Calculated properties

When C on the N site (site 4 of 6) in AlGa2N3 in No. 8 (5.56% C-doped) is calculated with DFT (PBE) (remark: doubtful: the moment doesn't fit the electron count, so bands are partly filled on this k-mesh), the net spin moment of the cell is 0.841 μB and the largest spin moment on one atom is 0.213 μB.
When a neutral missing Br atom in K4Br3Cl in No. 229 (calculated in a cell of 32 atoms) is calculated with DFT (PBEsol), the net spin moment of the cell is 1 μB and the largest spin moment on one atom is 0.016 μB.
We ran DFT (PBEsol) on Ta on the Ti site (site 1 of 2) in Ti2CdMgO6 in No. 146 (on 1 of 8 sublattice sites) and found that its net spin moment of the cell is 0.999 μB and its largest spin moment on one atom is 0.128 μB.
When La on the Ba site in MoCaBa2O6 in No. 87 (on 1 of 6 sublattice sites) is calculated with DFT (PBE) (remark: doubtful: the moment doesn't fit the electron count, so bands are partly filled on this k-mesh), the net spin moment of the cell is 0.622 μB and the largest spin moment on one atom is 0.122 μB.
When Zn substituting for Ga (site 4 of 8) in Ga2SeS in P3m1 (12.5% Zn) is calculated with PBE+D3(BJ) (remark: doubtful), the net spin moment of the cell is 0.156 μB and the largest spin moment on one atom is 0.025 μB.
We ran PBEsol+D3(BJ) on a neutral missing Zn atom (site 1 of 2) in Zn2CdMg3O6 in No. 8 (calculated in a cell of 36 atoms) and found that its net spin moment of the cell is 2 μB and its largest spin moment on one atom is 0.385 μB.
When Zn on the Mn site in MnSc2Se4 in No. 141 (on 1 of 4 sublattice sites) is calculated with DFT (LDA), the net spin moment of the cell is 15 μB and the largest spin moment on one atom is 4.312 μB.
We ran RPBE on Sb on the Ti site in SnTiO4 in No. 216 (on 1 of 4 sublattice sites) and found that its net spin moment of the cell is 1 μB and its largest spin moment on one atom is 0.171 μB.